First-principles data

Ag (space group Fm-3m), slip by 1/6[11-2] on (111)
functional: r2SCAN
remark: not checked against measurements
unstable stacking fault energy (relaxed only along the normal): 103 mJ/m²
fraction of the slip at the energy's maximum (relaxed only along the normal): 0.52
greatest restoring stress (relaxed only along the normal): 1.89 GPa
fault energy after the whole slip (relaxed only along the normal): 20.4 mJ/m²

AlAs (space group F-43m), slip by 1/6[11-2] on (111), in the glide set, with 10×10²⁰ free holes per cm³
functional: PBEsol on r2SCAN geometries
remark: not checked against measurements
unstable stacking fault energy (relaxed only along the normal): 988 mJ/m²
fault energy after the whole slip (relaxed only along the normal): 15.0 mJ/m²